Calculated properties

Compound, Space group, Case, Functional, Remark, Result, measured
WP4(001) surface, "C2/c, #15", thickness t = 5.4 Å, r²SCAN+SOC, -, mean density of states in a window of roughly ±0.2 eV centred on EF 0.557 states/eV per atom, -
BaMgS2, Pmmn, "(001) surface, 9.4 Å film", HISS, -, calculated minimum vertical band gap 3.630 eV, -
Cs2HOCl(010) surface, "P2_1/m, #11", thickness t = 9.3 Å, HSE, -, separation of the film's two opposite outermost atomic planes 9.179 Å; shortest nearest-neighbor distance 0.960 Å, -
SiO2, P21/c, "(001) surface, 4.1 Å film", r²SCAN, -, surface energy per unit area 0.6 J/m^2, SiO2 (phase not stated): mean surface energy 0.3 J/m²
Al4GaN5(110) surface, "I4/m, #87", thickness t = 13.7 Å, r²SCAN+D4, -, electron affinity (EA) 2.4 eV, -
NbYN2O, "Pmc2_1, #26", -, GGA-PBEsol, -, CBM effective mass 1.00 m_0, -
Zr2S3Te, "C2/m, #12", "S-site Br (site 2 of 3), 1-in-18 replacement", r²SCAN+D3(BJ), -, lattice parameter along the a axis 14.16 Å; lattice parameter b 3.742 Å; unit cell dimension c 12.95 Å; mean dopant-site bond length (CN = 3) 2.844 Å; ΔV_atom/V_atom 0.362 %, -
Sb8Te3, "C2/m, #12", -, HSEsol, -, mean density of states in a window of roughly ±0.4 eV centred on EF 0.120 states/eV per atom, -
kotulskite (palladium monotelluride), -, "(10-10) face, thickness t = 7.2 Å", r²SCAN+rVV10, doubtful, mean density of states in a window of roughly ±0.2 eV centred on EF 0.497 states/eV per atom, -
IrPd2Sn4, R-3m, "(10-11) surface, 10.8 Å film", HSE, -, WF 4.3 eV, -
GeS, -, "neutral Ge vacancy in a sheet, 32-atom cell", r²SCAN, -, thickness between the outermost atoms 1.529 Å; mean outward NN displacement Δr around the defect -0.039 Å; max. displacement of host atoms 0.120 Å, -
NiSrGe3, "I4mm, #107", "neutral vacant Sr site, vs. pure elements, 25 atoms/cell", HSE, doubtful: it includes the strain energy of another functional's geometry, formation energy E_f 3.2 eV, -
Pb8Se3Te5, "Pmm2, #25", "neutral vacant Te site (site 3 of 3), vs. pure elements, 32 atoms/cell", LDA, doubtful: it includes the strain energy of another functional's geometry, formation energy E_f 2.5 eV, -
Cu3AsS4, P-43m, -, GGA-PBEsol, -, mean density of states in a window of roughly ±0.4 eV centred on EF 0.370 states/eV per atom, -
PdRbCsSe2, "C2/m, #12", -, HSEsol, -, bulk modulus K 31 GPa, -
CuFrAs, "C2/m, #12", -, GGA-PBEsol, -, calculated energy band gap 0.0 eV, -
Cu5CoTi6, "C2/m, #12", -, EAM (force field), -, average volume per atom 15 Å³/atom, -
Ga3NiBa(100) surface, "I4mm, #107", thickness t = 4.4 Å, GGA-PBEsol, -, surface energy per unit area 0.9 J/m^2, -
Mo2WS6, "Cm, #8", "2D slab, 1-layer-thick film", GW (G₀W₀@r²SCAN), -, calculated energy band gap 2.6 eV, -
Ru2CsP2, "I4/mmm, #139", -, BEEF-vdW, -, average volume per atom 24 Å³/atom, -
Cu4NiPd, -, "slab cut parallel to the (110) plane, thickness ≈ 9 Å, Zn substituted for the outermost Cu", HSE, -, calculated energy band gap 0.0 eV, -
CdZnIn4O8, C2/m, "neutral O interstitial, 28-atom cell", r²SCAN, -, max. displacement of host atoms 0.713 Å, -
CsRbHg2, P-1, -, PET-MAD-S 1.6 (machine-learned potential), -, average volume per atom 44 Å³/atom, -
Ga3Ni9BC2, "P-3m1, #164", -, HSE, -, calculated energy band gap 0.0 eV, -